{"formula": "Na₃O", "sg": "P3̄m1", "xc": "r²SCAN+rVV10", "density [g/cc]": 1.60, "energy relative to the most stable decomposition products [meV per atom]": 167, "energy of cohesion [eV atom⁻¹]": 2.43, "density of states at the Fermi energy [per eV per atom]": 0.16}
{"formula": "Y₃Ni₂", "sg": "R3̄", "xc": "r2SCAN meta-GGA", "density [g/cc]": 5.66, "energy relative to the most stable decomposition products [meV per atom]": 29, "energy of cohesion [eV atom⁻¹]": 4.61, "density of states at the Fermi energy [per eV per atom]": 1.07, "observed": "Y3Ni2 (P41212): density 5.52 g/cm³ (X-ray density, X-ray diffraction)"}
{"formula": "TlF", "sg": "P4/nmm", "xc": "r²SCAN+rVV10", "density [g/cc]": 9.12, "energy relative to the most stable decomposition products [meV per atom]": -237, "energy of cohesion [eV atom⁻¹]": 3.51, "observed": "TlF (Pbcm): density 8.2 g/cm³, cohesive energy 582 kJ/mol (heats of formation)"}
{"formula": "Tl2BiClF4", "sg": "P4/mmm", "xc": "r²SCAN+rVV10", "density [g/cc]": 7.68, "energy relative to the most stable decomposition products [meV per atom]": 20, "energy of cohesion [eV atom⁻¹]": 3.62}
{"formula": "TiIrGa", "sg": "F4̄3m", "xc": "r2SCAN meta-GGA", "density [g/cc]": 9.76, "energy relative to the most stable decomposition products [meV per atom]": 248, "energy of cohesion [eV atom⁻¹]": 5.50, "density of states at the Fermi energy [per eV per atom]": 1.10}
{"formula": "MgRhSi", "sg": "Pnma", "xc": "r2SCAN meta-GGA", "density [g/cc]": 5.61, "energy relative to the most stable decomposition products [meV per atom]": -67, "energy of cohesion [eV atom⁻¹]": 4.69, "density of states at the Fermi energy [per eV per atom]": 0.37}
{"formula": "Mn2PtAl", "sg": "I4/mmm", "xc": "r2SCAN meta-GGA", "density [g/cc]": 9.36, "energy relative to the most stable decomposition products [meV per atom]": 107, "energy of cohesion [eV atom⁻¹]": 4.45, "density of states at the Fermi energy [per eV per atom]": 0.39}
{"formula": "LaMgSnH", "sg": "P6̄m2", "xc": "r2SCAN meta-GGA", "density [g/cc]": 5.51, "energy of cohesion [eV atom⁻¹]": 3.49}
{"formula": "RbOCN", "sg": "P4/nmm", "xc": "r2SCAN meta-GGA", "density [g/cc]": 2.80, "energy of cohesion [eV atom⁻¹]": 5.07}
{"formula": "ReTcB₄", "sg": "P6̄m2", "xc": "r2SCAN meta-GGA", "density [g/cc]": 10.04, "energy relative to the most stable decomposition products [meV per atom]": -2, "energy of cohesion [eV atom⁻¹]": 6.90, "density of states at the Fermi energy [per eV per atom]": 0.20}
{"formula": "La2SnSe4", "sg": "I212121", "xc": "r²SCAN+rVV10", "density [g/cc]": 6.31, "energy relative to the most stable decomposition products [meV per atom]": 39, "energy of cohesion [eV atom⁻¹]": 5.03}
{"formula": "TlTaS₃", "sg": "Pnma", "xc": "vdW-DF3-opt2", "density [g/cc]": 6.98, "energy relative to the most stable decomposition products [meV per atom]": -12}
{"formula": "Pb₂PaO₄Cl", "sg": "P4/mmm", "xc": "r2SCAN meta-GGA", "density [g/cc]": 8.98, "energy relative to the most stable decomposition products [meV per atom]": -42, "energy of cohesion [eV atom⁻¹]": 5.60}
{"formula": "Rb₂AgBi", "sg": "P6₃/mmc", "xc": "r²SCAN+rVV10", "density [g/cc]": 5.49, "energy relative to the most stable decomposition products [meV per atom]": 91, "energy of cohesion [eV atom⁻¹]": 2.14, "density of states at the Fermi energy [per eV per atom]": 0.03}
{"formula": "Hg₃TaF₆", "sg": "P3̄1m", "xc": "r²SCAN+rVV10", "density [g/cc]": 9.08, "energy of cohesion [eV atom⁻¹]": 4.02, "density of states at the Fermi energy [per eV per atom]": 0.08}
{"formula": "MoAlSi", "sg": "Fdd2", "xc": "r2SCAN meta-GGA", "density [g/cc]": 5.89, "energy relative to the most stable decomposition products [meV per atom]": 29, "energy of cohesion [eV atom⁻¹]": 5.02, "density of states at the Fermi energy [per eV per atom]": 0.54}